Relaxed structures from a DFT study of these cases:
- interstitial C in Al2Lu (Fd-3m)
- interstitial C next to a vacancy of Lu in Al2Lu (Fd-3m)
- off-center C on Al's site in Al2Lu (Fd-3m)

They can include metastable forms and reference structures, such as a clean host or a free molecule. Learned potentials proposed many of the starting structures, and made any amorphous part.

A periodic cell (Al128CLu64), relaxed in r2SCAN:
193
Lattice="0 -15.4073 0 -15.4073 0 0 0 0 -15.4073" pbc="T T T"
Al -12.622 -12.622 -14.641
Al -10.489 -10.489 -14.641
Al -14.479 -14.479 -14.424
Al -6.763 -14.428 -14.446
Al -4.825 -12.515 -14.444
Al -2.879 -10.596 -14.444
Al -0.941 -8.683 -14.446
Al -8.632 -8.632 -14.424
Al -14.428 -6.763 -14.446
Al -6.721 -6.721 -14.45
Al -12.515 -4.825 -14.444
Al -4.809 -4.809 -14.445
Al -10.596 -2.879 -14.444
Al -2.894 -2.894 -14.445
Al -0.982 -0.982 -14.45
Al -8.683 -0.941 -14.446
Lu -1.95 -13.491 -13.479
Lu -9.819 -13.292 -13.466
Lu -13.292 -9.819 -13.466
Lu -5.754 -9.62 -13.479
Lu -9.62 -5.754 -13.479
Lu -1.912 -5.792 -13.483
Lu -13.491 -1.95 -13.479
Lu -5.792 -1.912 -13.483
C -11.556 -11.556 -13.39
Al -12.584 -14.487 -12.485
Al -4.836 -14.442 -12.519
Al -14.487 -12.584 -12.485
Al -6.766 -12.509 -12.519
Al -0.938 -10.602 -12.519
Al -8.624 -10.527 -12.485
Al -2.868 -8.669 -12.519
Al -10.527 -8.624 -12.485
Al -12.509 -6.766 -12.519
Al -4.799 -6.734 -12.519
Al -14.442 -4.836 -12.519
Al -6.734 -4.799 -12.519
Al -8.669 -2.868 -12.519
Al -0.969 -2.905 -12.519
Al -2.905 -0.969 -12.519
Al -10.602 -0.938 -12.519
Lu -7.735 -15.376 -11.57
Lu -3.852 -11.556 -11.555
Lu -15.376 -7.735 -11.57
Lu -11.556 -3.852 -11.555
Lu -3.852 -3.852 -11.559
Lu -7.671 -7.671 -11.546
Lu -0.032 -0.032 -11.546
Lu -11.556 -11.556 -11.249
Al -10.604 -14.451 -10.563
Al -2.906 -14.448 -10.589
Al -8.66 -12.507 -10.563
Al -0.976 -12.531 -10.584
Al -14.451 -10.604 -10.563
Al -6.727 -10.58 -10.584
Al -12.507 -8.66 -10.563
Al -4.798 -8.663 -10.589
Al -10.58 -6.727 -10.584
Al -2.876 -6.744 -10.595
Al -8.663 -4.798 -10.589
Al -0.96 -4.828 -10.595
Al -14.448 -2.906 -10.589
Al -6.744 -2.876 -10.595
Al -12.531 -0.976 -10.584
Al -4.828 -0.96 -10.595
Lu -13.516 -13.516 -9.607
Lu -5.785 -13.481 -9.63
Lu -9.595 -9.595 -9.607
Lu -1.919 -9.63 -9.63
Lu -13.481 -5.785 -9.63
Lu -5.768 -5.768 -9.626
Lu -9.63 -1.919 -9.63
Lu -1.936 -1.936 -9.626
Al -8.66 -14.451 -8.659
Al -0.979 -14.457 -8.659
Al -2.896 -12.523 -8.664
Al -4.807 -10.588 -8.664
Al -14.451 -8.66 -8.659
Al -6.725 -8.654 -8.659
Al -8.654 -6.725 -8.659
Al -0.962 -6.742 -8.666
Al -10.588 -4.807 -8.664
Al -2.887 -4.816 -8.669
Al -12.523 -2.896 -8.664
Al -4.816 -2.887 -8.669
Al -14.457 -0.979 -8.659
Al -6.742 -0.962 -8.666
Al -10.569 -12.542 -8.574
Al -12.542 -10.569 -8.574
Lu -0.008 -11.562 -7.695
Lu -7.695 -11.549 -7.695
Lu -11.549 -7.695 -7.695
Lu -3.846 -7.702 -7.703
Lu -0.002 -3.858 -7.703
Lu -7.702 -3.846 -7.703
Lu -11.562 -0.008 -7.695
Lu -3.858 -0.002 -7.703
Al -14.454 -14.454 -6.737
Al -6.738 -14.445 -6.74
Al -12.527 -12.527 -6.722
Al -4.815 -12.517 -6.741
Al -10.584 -10.584 -6.722
Al -2.889 -10.594 -6.741
Al -8.657 -8.657 -6.737
Al -0.965 -8.666 -6.74
Al -14.445 -6.738 -6.74
Al -6.734 -6.734 -6.736
Al -12.517 -4.815 -6.741
Al -4.813 -4.813 -6.74
Al -10.594 -2.889 -6.741
Al -2.891 -2.891 -6.74
Al -8.666 -0.965 -6.74
Al -0.97 -0.97 -6.736
Lu -9.621 -13.49 -5.777
Lu -1.933 -13.485 -5.777
Lu -13.49 -9.621 -5.777
Lu -5.771 -9.626 -5.777
Lu -9.626 -5.771 -5.777
Lu -1.927 -5.777 -5.777
Lu -13.485 -1.933 -5.777
Lu -5.777 -1.927 -5.777
Al -12.523 -14.455 -4.819
Al -4.815 -14.446 -4.815
Al -14.455 -12.523 -4.819
Al -6.733 -12.516 -4.818
Al -8.656 -10.588 -4.819
Al -0.971 -10.595 -4.818
Al -10.588 -8.656 -4.819
Al -2.888 -8.665 -4.815
Al -12.516 -6.733 -4.818
Al -4.811 -6.737 -4.813
Al -14.446 -4.815 -4.815
Al -6.737 -4.811 -4.813
Al -8.665 -2.888 -4.815
Al -0.966 -2.893 -4.813
Al -10.595 -0.971 -4.818
Al -2.893 -0.966 -4.813
Lu -11.556 -11.556 -3.88
Lu -3.852 -11.556 -3.851
Lu -7.696 -7.696 -3.852
Lu -0.006 -7.698 -3.863
Lu -11.556 -3.852 -3.851
Lu -3.852 -3.852 -3.851
Lu -7.698 -0.006 -3.863
Lu -0.007 -0.007 -3.852
Al -10.587 -14.451 -2.908
Al -2.893 -14.446 -2.889
Al -8.66 -12.524 -2.908
Al -0.97 -12.52 -2.891
Al -14.451 -10.587 -2.908
Al -6.734 -10.591 -2.891
Al -12.524 -8.66 -2.908
Al -4.811 -8.665 -2.889
Al -10.591 -6.734 -2.891
Al -2.885 -6.742 -2.888
Al -8.665 -4.811 -2.889
Al -0.962 -4.818 -2.888
Al -14.446 -2.893 -2.889
Al -6.742 -2.885 -2.888
Al -12.52 -0.97 -2.891
Al -4.818 -0.962 -2.888
Lu -13.493 -13.493 -1.963
Lu -9.618 -9.618 -1.963
Lu -5.781 -13.481 -1.926
Lu -1.922 -9.63 -1.926
Lu -13.481 -5.781 -1.926
Lu -5.776 -5.776 -1.922
Lu -9.63 -1.922 -1.926
Lu -1.928 -1.928 -1.922
Al -8.673 -14.438 -0.971
Al -0.972 -14.449 -0.964
Al -10.589 -12.522 -1.049
Al -2.893 -12.52 -0.963
Al -12.522 -10.589 -1.049
Al -4.811 -10.591 -0.963
Al -14.438 -8.673 -0.971
Al -6.732 -8.662 -0.964
Al -8.662 -6.732 -0.964
Al -0.955 -6.748 -0.963
Al -10.591 -4.811 -0.963
Al -2.888 -4.816 -0.962
Al -12.52 -2.893 -0.963
Al -4.816 -2.888 -0.962
Al -14.449 -0.972 -0.964
Al -6.748 -0.955 -0.963
Lu -7.694 -11.552 -0.011
Lu -0.009 -11.559 -0.011
Lu -11.552 -7.694 -0.011
Lu -3.847 -7.703 -0.001
Lu -0.001 -3.857 -0.001
Lu -7.703 -3.847 -0.001
Lu -11.559 -0.009 -0.011
Lu -3.857 -0.001 -0.001

A periodic cell (Al128CLu64), relaxed in r2SCAN:
193
Lattice="0 -15.4073 0 -15.4073 0 0 0 0 -15.4073" pbc="T T T"
Lu -7.706 -11.561 -15.397
Lu -11.561 -7.706 -15.397
Al -12.585 -12.585 -14.579
Al -14.513 -14.513 -14.513
Al -10.552 -10.552 -14.48
Al -0.996 -0.996 -14.478
Al -6.758 -14.439 -14.439
Al -4.82 -12.523 -14.447
Al -2.89 -10.594 -14.449
Al -8.652 -8.652 -14.447
Al -0.955 -8.675 -14.443
Al -14.439 -6.758 -14.439
Al -6.736 -6.736 -14.444
Al -12.523 -4.82 -14.447
Al -4.819 -4.819 -14.445
Al -10.594 -2.89 -14.449
Al -2.904 -2.904 -14.448
Al -8.675 -0.955 -14.443
Lu -1.94 -13.508 -13.508
Lu -5.763 -9.633 -13.477
Lu -9.633 -5.763 -13.477
Lu -1.925 -5.785 -13.483
Lu -13.508 -1.94 -13.508
Lu -5.785 -1.925 -13.483
Lu -9.718 -13.437 -13.437
Lu -13.437 -9.718 -13.437
Al -12.585 -14.579 -12.585
Al -14.579 -12.585 -12.585
C -12.586 -12.586 -12.586
Al -4.82 -14.447 -12.523
Al -6.737 -12.518 -12.518
Al -8.622 -10.567 -12.518
Al -0.947 -10.587 -12.52
Al -2.881 -8.665 -12.521
Al -10.567 -8.622 -12.518
Al -12.518 -6.737 -12.518
Al -4.811 -6.74 -12.518
Al -14.447 -4.82 -12.523
Al -6.74 -4.811 -12.518
Al -8.665 -2.881 -12.521
Al -0.974 -2.902 -12.526
Al -2.902 -0.974 -12.526
Al -10.587 -0.947 -12.52
Lu -7.706 -15.397 -11.561
Lu -3.822 -11.562 -11.562
Lu -15.397 -7.706 -11.561
Lu -7.693 -7.693 -11.551
Lu -3.854 -3.854 -11.557
Lu -11.562 -3.822 -11.562
Lu -0.039 -0.039 -11.558
Lu -11.347 -11.347 -11.347
Al -10.552 -14.48 -10.552
Al -2.89 -14.449 -10.594
Al -8.622 -12.518 -10.567
Al -0.947 -12.52 -10.587
Al -14.48 -10.552 -10.552
Al -6.711 -10.586 -10.586
Al -4.803 -8.661 -10.589
Al -12.518 -8.622 -10.567
Al -10.586 -6.711 -10.586
Al -2.882 -6.74 -10.594
Al -8.661 -4.803 -10.589
Al -0.962 -4.817 -10.594
Al -14.449 -2.89 -10.594
Al -6.74 -2.882 -10.594
Al -4.817 -0.962 -10.594
Al -12.52 -0.947 -10.587
Lu -13.437 -13.437 -9.718
Lu -5.763 -13.477 -9.633
Lu -9.573 -9.573 -9.573
Lu -1.927 -9.619 -9.619
Lu -13.477 -5.763 -9.633
Lu -5.773 -5.773 -9.626
Lu -9.619 -1.927 -9.619
Lu -1.931 -1.931 -9.63
Al -8.652 -14.447 -8.652
Al -0.955 -14.443 -8.675
Al -2.881 -12.521 -8.665
Al -4.803 -10.589 -8.661
Al -14.447 -8.652 -8.652
Al -6.723 -8.656 -8.656
Al -8.656 -6.723 -8.656
Al -0.96 -6.737 -8.665
Al -10.589 -4.803 -8.661
Al -2.889 -4.815 -8.668
Al -12.521 -2.881 -8.665
Al -4.815 -2.889 -8.668
Al -14.443 -0.955 -8.675
Al -6.737 -0.96 -8.665
Al -10.567 -12.518 -8.622
Al -12.518 -10.567 -8.622
Lu -11.561 -15.397 -7.706
Lu -15.397 -11.561 -7.706
Lu -7.693 -11.551 -7.693
Lu -11.551 -7.693 -7.693
Lu -3.849 -7.7 -7.7
Lu -0.001 -3.853 -7.705
Lu -7.7 -3.849 -7.7
Lu -3.853 -0.001 -7.705
Al -14.439 -14.439 -6.758
Al -6.736 -14.444 -6.736
Al -12.518 -12.518 -6.737
Al -4.811 -12.518 -6.74
Al -10.586 -10.586 -6.711
Al -2.882 -10.594 -6.74
Al -8.656 -8.656 -6.723
Al -0.96 -8.665 -6.737
Al -14.444 -6.736 -6.736
Al -6.733 -6.733 -6.733
Al -12.518 -4.811 -6.74
Al -4.812 -4.812 -6.738
Al -10.594 -2.882 -6.74
Al -2.889 -2.889 -6.746
Al -8.665 -0.96 -6.737
Al -0.962 -0.962 -6.748
Lu -9.633 -13.477 -5.763
Lu -1.925 -13.483 -5.785
Lu -13.477 -9.633 -5.763
Lu -5.773 -9.626 -5.773
Lu -9.626 -5.773 -5.773
Lu -1.925 -5.778 -5.778
Lu -13.483 -1.925 -5.785
Lu -5.778 -1.925 -5.778
Al -12.523 -14.447 -4.82
Al -4.819 -14.445 -4.819
Al -14.447 -12.523 -4.82
Al -6.74 -12.518 -4.811
Al -8.661 -10.589 -4.803
Al -0.962 -10.594 -4.817
Al -10.589 -8.661 -4.803
Al -2.889 -8.668 -4.815
Al -12.518 -6.74 -4.811
Al -4.812 -6.738 -4.812
Al -14.445 -4.819 -4.819
Al -6.738 -4.812 -4.812
Al -8.668 -2.889 -4.815
Al -0.967 -2.895 -4.822
Al -10.594 -0.962 -4.817
Al -2.895 -0.967 -4.822
Lu -3.854 -11.557 -3.854
Lu -0.001 -7.705 -3.853
Lu -11.557 -3.854 -3.854
Lu -3.856 -3.856 -3.856
Lu -7.705 -0.001 -3.853
Lu -0.01 -0.01 -3.87
Lu -11.562 -11.562 -3.822
Lu -7.7 -7.7 -3.849
Al -10.594 -14.449 -2.89
Al -2.904 -14.448 -2.904
Al -8.665 -12.521 -2.881
Al -0.974 -12.526 -2.902
Al -14.449 -10.594 -2.89
Al -6.74 -10.594 -2.882
Al -12.521 -8.665 -2.881
Al -4.815 -8.668 -2.889
Al -10.594 -6.74 -2.882
Al -2.889 -6.746 -2.889
Al -8.668 -4.815 -2.889
Al -0.967 -4.822 -2.895
Al -14.448 -2.904 -2.904
Al -6.746 -2.889 -2.889
Al -12.526 -0.974 -2.902
Al -4.822 -0.967 -2.895
Lu -13.508 -13.508 -1.94
Lu -5.785 -13.483 -1.925
Lu -9.619 -9.619 -1.927
Lu -1.931 -9.63 -1.931
Lu -13.483 -5.785 -1.925
Lu -5.778 -5.778 -1.925
Lu -9.63 -1.931 -1.931
Lu -1.944 -1.944 -1.944
Al -0.996 -14.478 -0.996
Al -8.675 -14.443 -0.955
Al -2.902 -12.526 -0.974
Al -4.817 -10.594 -0.962
Al -14.443 -8.675 -0.955
Al -6.737 -8.665 -0.96
Al -8.665 -6.737 -0.96
Al -0.962 -6.748 -0.962
Al -10.594 -4.817 -0.962
Al -2.895 -4.822 -0.967
Al -12.526 -2.902 -0.974
Al -4.822 -2.895 -0.967
Al -14.478 -0.996 -0.996
Al -6.748 -0.962 -0.962
Al -10.587 -12.52 -0.947
Al -12.52 -10.587 -0.947
Lu -0.039 -11.558 -0.039
Lu -3.853 -7.705 -0.001
Lu -7.705 -3.853 -0.001
Lu -0.01 -3.87 -0.01
Lu -11.558 -0.039 -0.039
Lu -3.87 -0.01 -0.01

A periodic cell (Al128CLu63), relaxed in r2SCAN:
192
Lattice="0 -15.4073 0 -15.4073 0 0 0 0 -15.4073" pbc="T T T"
Lu -7.733 -11.581 -15.362
Lu -11.581 -7.733 -15.362
Al -12.639 -12.639 -14.605
Al -10.475 -10.475 -14.59
Al -14.527 -14.527 -14.527
Al -0.965 -8.661 -14.454
Al -8.618 -8.618 -14.455
Al -8.661 -0.965 -14.454
Al -0.995 -0.995 -14.47
Al -6.74 -14.449 -14.449
Al -4.828 -12.52 -14.445
Al -2.88 -10.591 -14.446
Al -14.449 -6.74 -14.449
Al -6.725 -6.725 -14.448
Al -12.52 -4.828 -14.445
Al -4.811 -4.811 -14.44
Al -10.591 -2.88 -14.446
Al -2.901 -2.901 -14.443
Lu -1.953 -13.505 -13.505
Lu -5.749 -9.625 -13.483
Lu -1.916 -5.791 -13.482
Lu -9.625 -5.749 -13.483
Lu -13.505 -1.953 -13.505
Lu -5.791 -1.916 -13.482
Lu -10.159 -13.073 -13.073
Lu -13.073 -10.159 -13.073
Al -12.639 -14.605 -12.639
Al -14.605 -12.639 -12.639
Al -4.828 -14.445 -12.52
C -12.543 -12.543 -12.543
Al -6.763 -12.516 -12.516
Al -0.92 -10.587 -12.53
Al -8.6 -10.518 -12.523
Al -2.869 -8.664 -12.518
Al -10.518 -8.6 -12.523
Al -12.516 -6.763 -12.516
Al -4.804 -6.736 -12.517
Al -14.445 -4.828 -12.52
Al -6.736 -4.804 -12.517
Al -8.664 -2.869 -12.518
Al -0.971 -2.899 -12.52
Al -2.899 -0.971 -12.52
Al -10.587 -0.92 -12.53
Lu -7.733 -15.362 -11.581
Lu -3.824 -11.557 -11.557
Lu -15.362 -7.733 -11.581
Lu -3.85 -3.85 -11.556
Lu -11.557 -3.824 -11.557
Lu -7.696 -7.696 -11.545
Lu -0.013 -0.013 -11.532
Al -2.88 -14.446 -10.591
Al -0.92 -12.53 -10.587
Al -6.727 -10.582 -10.582
Al -4.81 -8.659 -10.587
Al -10.582 -6.727 -10.582
Al -2.878 -6.738 -10.596
Al -8.659 -4.81 -10.587
Al -0.96 -4.817 -10.594
Al -14.446 -2.88 -10.591
Al -6.738 -2.878 -10.596
Al -4.817 -0.96 -10.594
Al -12.53 -0.92 -10.587
Al -10.475 -14.59 -10.475
Al -8.6 -12.523 -10.518
Al -14.59 -10.475 -10.475
Al -12.523 -8.6 -10.518
Lu -13.073 -13.073 -10.159
Lu -9.721 -9.721 -9.721
Lu -5.749 -13.483 -9.625
Lu -1.946 -9.608 -9.608
Lu -5.776 -5.776 -9.627
Lu -13.483 -5.749 -9.625
Lu -9.608 -1.946 -9.608
Lu -1.923 -1.923 -9.626
Al -0.965 -14.454 -8.661
Al -2.869 -12.518 -8.664
Al -4.81 -10.587 -8.659
Al -6.746 -8.667 -8.667
Al -8.667 -6.746 -8.667
Al -0.966 -6.729 -8.658
Al -10.587 -4.81 -8.659
Al -2.89 -4.814 -8.67
Al -12.518 -2.869 -8.664
Al -4.814 -2.89 -8.67
Al -14.454 -0.965 -8.661
Al -6.729 -0.966 -8.658
Al -8.618 -14.455 -8.618
Al -10.518 -12.523 -8.6
Al -12.523 -10.518 -8.6
Al -14.455 -8.618 -8.618
Lu -11.581 -15.362 -7.733
Lu -15.362 -11.581 -7.733
Lu -7.696 -11.545 -7.696
Lu -11.545 -7.696 -7.696
Lu -3.851 -7.697 -7.697
Lu -7.697 -3.851 -7.697
Lu -0.007 -3.859 -7.696
Lu -3.859 -0.007 -7.696
Al -12.516 -12.516 -6.763
Al -14.449 -14.449 -6.74
Al -6.725 -14.448 -6.725
Al -4.804 -12.517 -6.736
Al -10.582 -10.582 -6.727
Al -2.878 -10.596 -6.738
Al -8.667 -8.667 -6.746
Al -0.966 -8.658 -6.729
Al -14.448 -6.725 -6.725
Al -6.742 -6.742 -6.742
Al -12.517 -4.804 -6.736
Al -4.815 -4.815 -6.741
Al -10.596 -2.878 -6.738
Al -2.89 -2.89 -6.744
Al -8.658 -0.966 -6.729
Al -0.964 -0.964 -6.742
Lu -1.916 -13.482 -5.791
Lu -5.776 -9.627 -5.776
Lu -9.627 -5.776 -5.776
Lu -1.932 -5.771 -5.771
Lu -13.482 -1.916 -5.791
Lu -5.771 -1.932 -5.771
Lu -9.625 -13.483 -5.749
Lu -13.483 -9.625 -5.749
Al -12.52 -14.445 -4.828
Al -4.811 -14.44 -4.811
Al -14.445 -12.52 -4.828
Al -6.736 -12.517 -4.804
Al -8.659 -10.587 -4.81
Al -0.96 -10.594 -4.817
Al -10.587 -8.659 -4.81
Al -2.89 -8.67 -4.814
Al -12.517 -6.736 -4.804
Al -4.815 -6.741 -4.815
Al -14.44 -4.811 -4.811
Al -6.741 -4.815 -4.815
Al -8.67 -2.89 -4.814
Al -0.966 -2.893 -4.816
Al -10.594 -0.96 -4.817
Al -2.893 -0.966 -4.816
Lu -3.85 -11.556 -3.85
Lu -7.697 -7.697 -3.851
Lu -0.007 -7.696 -3.859
Lu -11.556 -3.85 -3.85
Lu -3.857 -3.857 -3.857
Lu -7.696 -0.007 -3.859
Lu -0.012 -0.012 -3.858
Lu -11.557 -11.557 -3.824
Al -10.591 -14.446 -2.88
Al -2.901 -14.443 -2.901
Al -8.664 -12.518 -2.869
Al -0.971 -12.52 -2.899
Al -14.446 -10.591 -2.88
Al -6.738 -10.596 -2.878
Al -12.518 -8.664 -2.869
Al -4.814 -8.67 -2.89
Al -10.596 -6.738 -2.878
Al -2.89 -6.744 -2.89
Al -8.67 -4.814 -2.89
Al -0.966 -4.816 -2.893
Al -14.443 -2.901 -2.901
Al -6.744 -2.89 -2.89
Al -12.52 -0.971 -2.899
Al -4.816 -0.966 -2.893
Lu -13.505 -13.505 -1.953
Lu -5.791 -13.482 -1.916
Lu -9.608 -9.608 -1.946
Lu -1.923 -9.626 -1.923
Lu -13.482 -5.791 -1.916
Lu -5.771 -5.771 -1.932
Lu -9.626 -1.923 -1.923
Lu -1.943 -1.943 -1.943
Al -8.661 -14.454 -0.965
Al -0.995 -14.47 -0.995
Al -2.899 -12.52 -0.971
Al -4.817 -10.594 -0.96
Al -14.454 -8.661 -0.965
Al -6.729 -8.658 -0.966
Al -8.658 -6.729 -0.966
Al -0.964 -6.742 -0.964
Al -10.594 -4.817 -0.96
Al -2.893 -4.816 -0.966
Al -12.52 -2.899 -0.971
Al -4.816 -2.893 -0.966
Al -14.47 -0.995 -0.995
Al -6.742 -0.964 -0.964
Al -10.587 -12.53 -0.92
Al -12.53 -10.587 -0.92
Lu -0.013 -11.532 -0.013
Lu -3.859 -7.696 -0.007
Lu -7.696 -3.859 -0.007
Lu -0.012 -3.858 -0.012
Lu -11.532 -0.013 -0.013
Lu -3.858 -0.012 -0.012

A periodic cell (Al127CLu64), relaxed in r2SCAN:
192
Lattice="0 -15.4073 0 -15.4073 0 0 0 0 -15.4073" pbc="T T T"
Lu -3.814 -15.388 -15.393
Lu -15.395 -3.833 -15.391
Lu -7.697 -3.849 -15.404
C -14.444 -13.581 -15.308
Al -12.693 -12.629 -14.533
Al -6.741 -14.443 -14.445
Al -4.808 -12.515 -14.441
Al -10.627 -10.613 -14.45
Al -2.899 -10.583 -14.442
Al -8.677 -8.677 -14.449
Al -0.969 -8.645 -14.444
Al -14.442 -6.737 -14.442
Al -6.741 -6.74 -14.445
Al -12.51 -4.817 -14.438
Al -4.811 -4.808 -14.443
Al -10.588 -2.89 -14.441
Al -2.862 -2.862 -14.444
Al -8.668 -0.963 -14.444
Al -0.919 -0.939 -14.41
Lu -9.668 -13.496 -13.5
Lu -1.906 -13.482 -13.484
Lu -13.485 -9.64 -13.491
Lu -5.784 -9.631 -13.484
Lu -9.627 -5.78 -13.481
Lu -1.922 -5.772 -13.478
Lu -5.772 -1.919 -13.48
Lu -13.471 -1.989 -13.44
Al -14.449 -12.55 -12.552
Al -12.563 -14.479 -12.542
Al -4.813 -14.445 -12.518
Al -6.749 -12.522 -12.524
Al -8.68 -10.601 -12.526
Al -0.964 -10.599 -12.535
Al -10.599 -8.674 -12.525
Al -2.892 -8.665 -12.519
Al -12.518 -6.749 -12.517
Al -4.816 -6.74 -12.518
Al -14.443 -4.825 -12.507
Al -6.739 -4.815 -12.516
Al -8.663 -2.889 -12.513
Al -0.966 -2.898 -12.499
Al -10.598 -0.981 -12.515
Al -2.884 -0.966 -12.5
Lu -11.581 -11.565 -11.576
Lu -3.858 -11.557 -11.559
Lu -7.707 -7.707 -11.557
Lu 0 -7.708 -11.56
Lu -3.853 -3.856 -11.551
Lu -7.709 -0.002 -11.562
Lu -11.547 -3.867 -11.545
Lu -0.011 -0.041 -11.492
Al -10.62 -14.445 -10.619
Al -2.893 -14.448 -10.591
Al -8.68 -12.526 -10.606
Al -0.98 -12.527 -10.611
Al -14.447 -10.605 -10.614
Al -6.751 -10.597 -10.597
Al -12.521 -8.675 -10.599
Al -4.821 -8.67 -10.595
Al -10.592 -6.75 -10.592
Al -2.893 -6.746 -10.587
Al -8.665 -4.82 -10.59
Al -0.967 -4.824 -10.586
Al -14.444 -2.905 -10.577
Al -6.741 -2.894 -10.588
Al -12.515 -0.982 -10.583
Al -4.819 -0.968 -10.592
Lu -13.494 -13.498 -9.649
Lu -5.784 -13.485 -9.632
Lu -9.636 -9.637 -9.638
Lu -1.932 -9.637 -9.638
Lu -13.482 -5.786 -9.625
Lu -5.779 -5.781 -9.628
Lu -9.629 -1.931 -9.625
Lu -1.934 -1.936 -9.614
Al -0.972 -14.45 -8.664
Al -8.671 -14.445 -8.673
Al -10.601 -12.526 -8.68
Al -2.894 -12.519 -8.67
Al -12.523 -10.598 -8.678
Al -4.821 -10.596 -8.67
Al -14.447 -8.675 -8.674
Al -6.744 -8.67 -8.668
Al -8.666 -6.745 -8.667
Al -0.965 -6.747 -8.668
Al -10.591 -4.82 -8.662
Al -2.891 -4.819 -8.661
Al -12.514 -2.896 -8.658
Al -4.817 -2.891 -8.662
Al -14.446 -0.975 -8.656
Al -6.743 -0.966 -8.666
Lu -7.707 -11.559 -7.709
Lu -0.002 -11.563 -7.721
Lu -11.556 -7.705 -7.706
Lu -3.854 -7.706 -7.703
Lu -7.703 -3.854 -7.7
Lu 0.001 -3.857 -7.695
Lu -11.559 -0.003 -7.709
Lu -3.854 -0.001 -7.701
Al -12.52 -12.52 -6.755
Al -10.595 -10.595 -6.75
Al -14.447 -14.447 -6.744
Al -6.741 -14.443 -6.741
Al -4.814 -12.519 -6.74
Al -2.894 -10.59 -6.744
Al -8.667 -8.669 -6.744
Al -0.965 -8.667 -6.748
Al -14.444 -6.74 -6.741
Al -6.741 -6.742 -6.739
Al -12.516 -4.814 -6.735
Al -4.815 -4.815 -6.736
Al -10.588 -2.894 -6.736
Al -2.89 -2.889 -6.731
Al -8.666 -0.963 -6.742
Al -0.963 -0.964 -6.733
Lu -9.629 -13.483 -5.786
Lu -1.926 -13.48 -5.784
Lu -13.482 -9.624 -5.79
Lu -5.78 -9.63 -5.778
Lu -9.628 -5.778 -5.775
Lu -1.926 -5.775 -5.776
Lu -13.482 -1.921 -5.773
Lu -5.774 -1.924 -5.774
Al -12.512 -14.444 -4.836
Al -4.804 -14.44 -4.804
Al -14.445 -12.505 -4.841
Al -6.74 -12.52 -4.813
Al -8.667 -10.594 -4.819
Al -0.966 -10.585 -4.827
Al -10.591 -8.663 -4.82
Al -2.89 -8.661 -4.819
Al -12.517 -6.734 -4.814
Al -4.815 -6.738 -4.813
Al -14.441 -4.807 -4.806
Al -6.738 -4.813 -4.811
Al -8.661 -2.887 -4.812
Al -0.96 -2.882 -4.807
Al -10.589 -0.962 -4.816
Al -2.882 -0.956 -4.807
Lu -7.697 -15.405 -3.851
Lu -3.85 -11.552 -3.852
Lu -11.552 -11.545 -3.868
Lu -7.701 -7.703 -3.851
Lu 0 -7.691 -3.857
Lu -15.404 -15.398 -3.842
Lu -11.55 -3.844 -3.845
Lu -3.845 -3.844 -3.845
Al -10.582 -14.447 -2.899
Al -2.854 -14.439 -2.868
Al -8.671 -12.518 -2.89
Al -0.971 -12.506 -2.916
Al -14.444 -10.566 -2.916
Al -6.741 -10.591 -2.89
Al -12.516 -8.654 -2.896
Al -4.814 -8.663 -2.888
Al -10.587 -6.737 -2.891
Al -2.887 -6.731 -2.887
Al -8.66 -4.811 -2.885
Al -0.959 -4.803 -2.884
Al -14.442 -2.867 -2.876
Al -6.73 -2.884 -2.884
Al -4.802 -0.956 -2.881
Al -12.517 -0.947 -2.883
Lu -13.476 -13.458 -1.963
Lu -5.765 -13.481 -1.919
Lu -9.631 -9.629 -1.929
Lu -1.929 -9.613 -1.936
Lu -13.48 -5.761 -1.919
Lu -5.774 -5.772 -1.923
Lu -9.623 -1.922 -1.924
Lu -1.901 -1.905 -1.916
Al -8.673 -14.448 -0.967
Al -10.622 -12.523 -0.962
Al -2.86 -12.519 -0.958
Al -12.511 -10.565 -0.975
Al -4.811 -10.591 -0.963
Al -6.741 -8.669 -0.962
Al -14.444 -8.641 -0.976
Al -8.667 -6.741 -0.962
Al -0.961 -6.726 -0.962
Al -10.587 -4.812 -0.962
Al -2.88 -4.802 -0.955
Al -12.502 -2.87 -0.954
Al -4.802 -2.875 -0.955
Al -6.732 -0.957 -0.959
Al -0.788 -14.356 -0.853
Al -14.44 -0.929 -0.931
Lu -11.575 -15.405 0.001
Lu -7.717 -11.563 -0.001
Lu -0.005 -11.518 -0.023
Lu -11.556 -7.697 -0.001
Lu -3.852 -7.695 0.001
